DFT results

| Formula | Symmetry | Method | Result |
|---|---|---|---|
| Ni9GeSb2 | P4/mmm, #123 | DFT-LDA | density of states N(E) averaged over approximately EF ± 0.4 eV 0.689 states/eV per atom |
| Mo2S3 | P2_1/m, #11 | SOGGA11 | calculated energy gap 0.00 eV |